DFT results

crystal, symmetry, theory, N(EF) [per eV per atom]
V₃MnS₆, P6₃22, r²SCAN, 0.36